When SnF₂ in I4mm is calculated with r2SCAN, the calculated density is 4.59 g/cm^3 and the crystal binding energy relative to isolated atoms is 3.97 eV atom⁻¹. In the lab, SnF2 (C2/c) shows a cohesive energy of 3.81 eV per atom (heats of formation). In the lab, SnF2 (monoclinic, C2/c) shows a density of 4.85 g/cm³. When LiMgCdGaO₄ in Pc is calculated with r2SCAN, the total magnetic moment per atom is 0.00 μ_B/atom.